With LC-ωPBE-D3(BJ)/SMD//B3LYP-D4 with no outer waters, we obtain for the aqueous conversion of [Sn(C2H4NO2)2(OH)2] (distorted octahedral, singlet, ligand bound by 2 amine N and 2 carboxyl O) to [Sn(C2H4NO2)(C2H5NO2)(OH)3] (octahedral, singlet, ligand bound by 1 amine N and 2 carboxyl O, protonated at amine N) (balanced by liquid water; ligand, in any protonation state: glycinate) (remark: not checked against measurements) a standard Gibbs energy change at 25 °C of 30.7 kJ/mol.
Calculations on the aqueous conversion of [Cu(C10H8N2)(H2O)4]²⁺ (octahedral, doublet, ligand bound by 2 ring N) to [Cu(C10H8N2)(H2O)3]²⁺ (square pyramidal, doublet, ligand bound by 2 ring N) (balanced by liquid water; ligand, in any protonation state: 2,2′-bipyridine) with LC-ωPBE-D3(BJ)/SMD//B3LYP-D4 with no outer waters (remark: not checked against measurements) yield a standard Gibbs energy change at 25 °C of 0.7 kJ/mol.
With LC-ωPBE-D3(BJ)/SMD//B3LYP-D4 with no outer waters, we obtain for the aqueous conversion of [Bi(SO4)(OH)(H2O)5] (distorted pentagonal bipyramidal, singlet, ligand bound by 1 sulfuryl O) to [Bi(SO4)(OH)(H2O)3] (octahedral, singlet, ligand bound by 2 sulfuryl O) (balanced by liquid water; ligand, in any protonation state: sulfate) (remark: not checked against measurements) a standard Gibbs energy change at 25 °C of -12.1 kJ/mol.
With ωB97M-V/SMD//B3LYP-D4 with 12 explicit outer waters and a learned potential's vibrations, we obtain for the aqueous conversion of [Y(C2O4)2(H2O)4]⁻ (dodecahedral, singlet, ligand bound by 4 carboxyl O) to [Y(C2O4)2(H2O)5]⁻ (tricapped trigonal prismatic, singlet, ligand bound by 4 carboxyl O) (balanced by liquid water; ligand, in any protonation state: oxalate) (remark: not checked against measurements; unsure by about 10 kJ/mol) a standard Gibbs energy change at 25 °C of 24.0 kJ/mol.